Simulation summary

bare InAs(110), surface In atom (bonded to 3 As, and to C of the adsorbate; 0.1 Å below the adsorbate-free surface's top heavy atom) beside the adsorbed product of the step ZnEt2 → ZnEt* + Et*, coverage 0.64 per nm² | HSE06 ΔSCF on r2SCAN+rVV10 geometries (remark: its lab check passed, but had no case like this; the product may have lower forms) | EB(In 3d5/2) − EB(substrate In 3d5/2): -0.26 eV
clean InP(110), surface In atom (bonded to 3 P, and to N of the adsorbate; 0.4 Å below the adsorbate-free surface's top heavy atom) beside intact adsorbed pyridine, coverage 0.68 per nm² | r2SCAN ΔSCF on r2SCAN+rVV10 geometries (remark: its lab check passed, but had no case like this) | EB(In 3d5/2) − EB(substrate In 3d5/2): 0.01 eV | In 3d5/2 BE shift from the substrate line (initial-state part only): -0.21 eV | final-state component of the In 3d5/2 CLS (referenced to the substrate line): 0.22 eV